Computed values

## GaAlAs2 in Cm
GFN1-xTB (tight binding) results
average volume per atom: 22.8 Å³/atom

## Fe4Mn3Pt in P4/mmm
optB88-vdW results
magnetic moment per atom: 1.78 μ_B/atom

## FeGeSi in Ima2, (010) slab, 8.5 Å thick film
DFT-PBEsol results
surface energy γ: 1.94 J m-2

## SiGe in P1, neutral V_Ge (site 2 of 5), Ge-rich limit, 30-atom supercell
DFT (r2SCAN) results
remark: doubtful: a label or description may not fit the structure that was computed
defect formation energy: 3.30 eV